## SnSTe (F-43m)
DFT (PBEsol) results
bulk modulus K: 35 GPa